Calculated properties

F interstitial in amorphous In-Ga-Zn-O (In:Ga:Zn = 1:4:1), mean over 4 sites with 1 In + 1 Ga around the defect's anion, Fermi level at the conduction band minimum, against ½F2
functional: HSE06 hybrid DFT
remark: a learned potential made the glass; not checked against measurements
defect formation energy, q = -1: -3.24 eV

gas-phase fragmentation [MoO2Cl(NH2)]⁺ → [MoO2Cl]⁺ + NH2
functional: ωB97M-V//ωB97X-D3(BJ)
remark: not checked against measurements
ΔE_diss(0 K): 2.93 eV

bare TiN(100) surface, reaction RuO4 → RuO3* + O* at a full inhibitor layer of pivalic acid (bound by tBuCOOH → C5H9O2* + ½ H2; 3.9 per nm²), 1.78 nm² cell, gas at 10 Pa
functional: transition-state theory on optB88-vdW//r²SCAN+rVV10
remark: not checked against measurements; each molecule is taken to wait as the bound ion; from a constrained structure, not a true saddle; its electronic state is in doubt; the adsorbed precursor is ionized, so this holds only at about one per cell; the reference layer relaxed to a lower form; the top may be a constrained point on the way into the layer; with estimated vibrations
Arrhenius activation energy of the surface reaction starting from the adsorbed state at 250 °C: 1.58 eV
log10 of the rate constant from the adsorbed state in s⁻¹ at 250 °C: -3.2

the aqueous oxidation of the Si-H bond of Si(GeH3)F2-H (a cluster model of SiGe) by HO2⁻, 3 further explicit waters, etchant at 1 mol/L, multistep oxidation
functional: ωB97M-V/SMD//B3LYP-D4
remark: this method missed its lab check; probably too high, as this functional overestimates saddles with a long O-O bond
Gibbs free energy of TS2 (H–O formation, Si–H and O–O cleavage, H transfer) relative to the separated reactants at 25 °C: 26.0 kJ mol⁻¹

an isolated pair of neutral Rh and Re atoms, lowest electronic state found, head-on collision, by centre-of-mass energy
functional: scalar-relativistic LDA
remark: not checked against measurements; lacks spin-orbit coupling, which matters here
r_min at 1 eV: 1.670 angstrom
r_min at 3 eV: 1.625 angstrom
r_min at 10 eV: 1.521 angstrom
r_min at 30 eV: 1.370 angstrom
r_min at 100 eV: 1.159 angstrom

amorphous Si3N4 with 4.3 NH2 and 4.3 NH per nm², inhibitor layer of dichlorodimethylsilane (bound by SiMe2Cl2 + H* → SiC2H6Cl* + HCl), 1.16 nm² cell
functional: ωB97M-V//r²SCAN+rVV10
remark: r2SCAN+rVV10 missed its lab check on layers' densities and losses; one patch of a glass that a learned potential made; the slab has a lower form
full-layer coverage, until sites run out or further molecules gain over 0.5 eV less than the first: 2.6 molecules per nm²

AsCl2 + Cl⁺ + 2e⁻ channel in the electron ionization of gas-phase AsCl3
functional: r²SCAN-D4//ωB97X-D3(BJ)
remark: not checked against measurements
0 K thermochemical threshold energy: 16.20 eV

the gas-phase protolysis MoO2Br2 + (CH3)3CNH2 → MoO2((CH3)3CNH)Br + HBr
functional: PBE0-D3(BJ)//ωB97X-D3(BJ)
remark: the same calculation in ωB97M-V missed its lab check on activation energies
enthalpy barrier at 298 K with respect to the free reactants on the singlet potential energy surface: 25.0 kJ mol⁻¹

amorphous InGaZnO4 of low density (4.75 g/cm³), In atom (neighbours O at 2.06, 2.09, 2.09, 2.14 and 2.29 Å; nearest metal Ga at 2.94 Å; 2.35 Å from the defect) at an O vacancy (charge +2; the missing O was bonded to 3 In; nearest metals In at 2.3 Å, In at 2.5 Å, In at 2.7 Å, Ga at 3.2 Å and Ga at 3.6 Å)
functional: HSE06 on r²SCAN geometries
remark: such values missed their lab check, which had only other elements; a learned potential made the glass
¹¹⁵In C_Q: 186 MHz
quadrupole asymmetry parameter η: 0.82

ferroelectric Pca2_1 Hf0.5Zr0.5O2(001) film sandwiched between Mo(110) electrodes under short-circuit conditions, 8 cation planes thick, ordered alloy, bcc Mo strained to fit the film, abrupt single-domain model, polarization counted from cubic fluorite, with Ti in place of all the outermost cations at its top interface, at the top electrode
functional: PBEsol on r²SCAN+rVV10 geometries
remark: the same calculation in r2SCAN+rVV10 missed its lab check; includes any change in the interface's bonding
ferroelectric modulation of the electron barrier height (polarisation away from minus towards the electrode): -0.62 eV

reaction cyclo[C(CH)CCHCHCH]* → cyclo[CCCHCHCH]* + CH* on Al/Sc-terminated Al3Sc(111)
functional: rev-vdW-DF2
remark: this method missed its lab check
activation energy (Ea) relative to the adsorbed reactant state: 1.13 eV

substitutional Bi on the Te site in freestanding 2H-MoTe2 monolayer
functional: r²SCAN+rVV10
remark: not checked against measurements
neutral formation energy referenced to solid Bi and solid Te: 1.54 eV

an NbOI2-type monolayer of NbOI2, at +2% strain along the metal-oxygen chain axis with the other axis held, relaxed from a polar start
functional: r²SCAN+rVV10
remark: this method missed its lab check
polar displacement of the metals along the metal-oxygen chain axis: 0.183 Å

NiCp2 adsorbed on hydroxylated monoclinic ZrO2(-111), with 4.5 bridging OH per nm², coverage 0.75 per nm², intact
functional: rev-vdW-DF2//r²SCAN+rVV10
remark: not checked against measurements
adsorption energy (negative if bound): -0.72 eV

gas-phase reaction Os(PF3)5 → Os(PF3)4 + PF3
functional: ωB97M-V//PBE0-D3(BJ)
remark: this method missed its lab check
bond dissociation energy at 298 K (as an enthalpy): 219.7 kJ mol⁻¹
Gibbs free energy change of the reaction at 298 K and 1 bar: 165 kJ mol⁻¹
Gibbs free energy change of the reaction at 500 K and 1 bar: 125 kJ mol⁻¹
Gibbs free energy change of the reaction at 700 K and 1 bar: 87 kJ mol⁻¹

gaseous Zr(NH2)4, name: tetraamidozirconium
functional: binary-encounter-Bethe (BEB) theory on Hartree-Fock orbitals with an ωB97M-V threshold
remark: not checked against measurements; Hartree-Fock's electronic state may differ from DFT's
ionization rate constant Kiz for Maxwellian electrons at Te = 2 eV: 5.8e-16 m³/s
ionization rate constant Kiz for Maxwellian electrons at Te = 3 eV: 4e-15 m³/s
ionization rate constant Kiz for Maxwellian electrons at Te = 5 eV: 2.3e-14 m³/s
ionization rate constant Kiz for Maxwellian electrons at Te = 10 eV: 1.1e-13 m³/s

amorphous oxide with a metal composition of In:Ga:Zn = 4:1:1, O atom (bonded to 3 In and 1 Ga at 1.93 to 2.20 Å), defect-free, quenched sample 3
functional: HSE06 on r²SCAN geometries
remark: such values missed their lab check; a learned potential made the glass
¹⁷O NMR quadrupolar coupling parameter C_Q: 3.20 MHz

amorphous Ru50Ta50 with one Ta atom replaced by Au, mean over sites
functional: PBEsol on r²SCAN geometries
remark: the same calculation in r2SCAN missed its lab check; a learned potential made the glass; only 2 sites gave a value; sites were chosen for an easy hop of the host's atom
excess activation energy of vacancy-mediated hopping over Ta's own (hop barrier difference less vacancy binding): -0.06 eV

beta-Ga2O3 (space group C2/m), Re on Ga's site, in its lowest form at each charge
functional: DD-r²SCAN
remark: not checked against measurements
relaxation volume ΔV_rel of the +1 charge state, Fermi energy at the valence band edge: 4.9 Å³
relaxation volume (charge state +1, electron reservoir at the CBM): 12.1 Å³

AcOOH-mediated oxidation of the silicon model compound SiH2(OH)–SiH2F at its Si–Si bond in water, 3 further explicit waters, etchant at 1 mol/L, an alternative to the lowest path found, multistep oxidation
functional: r²SCAN-D4/SMD//B3LYP-D4
remark: this method missed its lab check
effective activation Gibbs energy at 25 °C (maximum rise above the lowest preceding minimum, reactants included): 43.1 kJ mol⁻¹

bare Pnma-NiSi(010) (shortest cell edge along b), surface Si atom (bonded to 4 Ni and Si, and to Si of the adsorbate; 0.2 Å above the adsorbate-free surface's top heavy atom) beside intact adsorbed SiH2I2, coverage 0.89 per nm²
functional: r²SCAN on r²SCAN+rVV10 geometries
remark: the thin slab distorts; the surface is metastable, as it has a lower form; partly dissociated, with a bond stretched by over 18%; at best metastable, as a reacted form is lower
Bader effective charge of silicon in the ground state: 0.39 e
Q_Bader of Si (final state, incl. core-hole charge): -0.68 e

bixbyite In2O3 (space group Ia-3), Sn on In's site next to a vacancy of In, charge -2, on the In site with 6 O at 2.18 Å and the In site with 6 O at 2.13 to 2.23 Å, atom: O with 3 In at 2.04 to 2.12 Å, 2.5 Å from the defect
functional: PBEsol ΔSCF on r²SCAN geometries
remark: such values missed their lab check
O 1s core-level shift relative to the perfect crystal: -1.43 eV

gas-phase dissociative ionization e⁻ + AsMe2(NCO) → AsMe(NCO)⁺ + CH3 + 2 e⁻
functional: r²SCAN-D4//ωB97X-D3(BJ)
remark: not checked against measurements
0 K thermochemical threshold energy: 10.49 eV

rutile TiO2 codoped with 1 Al_Ti and 1 P_Ti per 8 f.u., lowest arrangement found, stress-free, space group P1
functional: r²SCAN+rVV10
remark: not checked against measurements
greatest distance of any O atom from its ideal site: 0.48 angstrom

h-BN-like GaN with 16.7% B substitution on the cation sublattice, layers constrained to be planar, clamped to the wurtzite phase's (0001) plane at -2% biaxial strain, one quasi-random Ga40B8N48 cell
functional: r²SCAN+rVV10
cell volume per cation: 22.41 Å³
lattice parameter ratio c/a: 1.900
σin-plane, mean (+ tensile, − compressive): -14.3 GPa

oxidation of the Si–Ge bond in the SiGe cluster model Si(GeH3)(OH)2-GeH3 by H2O2 in aqueous solution, 3 further explicit waters, etchant at 1 mol/L, multistep oxidation
functional: ωB97M-V/SMD//B3LYP-D4
remark: this method missed its lab check
reactant complex (RC) electronic energy relative to infinitely separated reactants: -42.6 kJ mol⁻¹
Eel(TS1) − Eel(separated reactants) for Si–O bond formation with H transfer: 15.6 kJ mol⁻¹
electronic energy of the adduct intermediate relative to the separated reactants: 9.9 kJ mol⁻¹
electronic energy of the second transition state relative to the separated reactants (Ge-O forms, Si-Ge breaks, O-O breaks and 2 H transfers): 35.3 kJ/mol
ΔE_elec of the product complex vs. separated reactants: -518.5 kJ mol⁻¹

zinc-blende SiGe (space group F-43m), silicon self-interstitial, an ordered alloy, net spin 1 μB at charge +1 and 0 μB at charge 0
functional: HSE06 hybrid DFT
remark: one charge is never the lowest (negative U)
ε(0/+1) − Ev: 0.10 eV
Ec − ε(0/+1): 0.99 eV

single Sb-for-Al substitution in the surface plane of RhAl(110) with mixed Al/Rh termination
functional: rev-vdW-DF2
height of Sb relative to the top atomic plane of the clean surface: 0.55 angstrom
displacement Δr of Sb from its nominal lattice site: 0.55 angstrom
nearest Sb–Rh separation: 2.69 angstrom
nearest Sb–Al separation: 3.07 angstrom
net Bader charge of Sb: 0.26 e
greatest distance moved by a host atom: 0.06 angstrom

α-In2Se3 monolayer, at -2% biaxial strain, relaxed from a polar start, fourfold metal below and sixfold above
functional: r2SCAN meta-GGA
remark: not checked against measurements
computed band-gap energy: 1.25 eV

amorphous In-Ga-Zn oxide (In:Ga:Zn = 5:1:3), O atom (bonded to 1 In, 1 Ga and 2 Zn; to 1 Ga and 2 Zn without the defect; 2.88 Å from the defect) at an O vacancy holding two H (charge 0; as two H on metals; the missing O was bonded to 2 In and 1 Zn; nearest metals In at 2.1 Å, In at 2.1 Å, Zn at 2.2 Å, In at 3.2 Å and Zn at 3.2 Å)
functional: HSE06 on r²SCAN geometries
remark: such values missed their lab check; a learned potential made the glass; the sign means little, as η is near 1
¹⁷O NMR quadrupolar coupling parameter C_Q: 2.65 MHz

oxidative addition (OA) reaction between gaseous Ru(dmbd)(CO)2 and H2O that produces gaseous RuH(dmbd)(OH)(CO)2, dmbd: 2,3-dimethylbutadiene
functional: PW6B95-D3(BJ)//ωB97X-D3(BJ)
remark: the same calculation in ωB97M-V missed its lab check on transition metals' reaction enthalpies; a species has a lower, rearranged form
heat of reaction ΔH at 298 K: 14.4 kJ mol⁻¹

gaseous NiCl2, name: nickel dichloride
functional: CCSD(T)//ωB97X-D3(BJ)
remark: not checked against measurements
vertical ionisation energy (VIE): 11.46 eV
electron affinity at the fixed neutral geometry: 3.02 eV
EA_ad: 3.05 eV
vertical photodetachment energy of the anion: 3.20 eV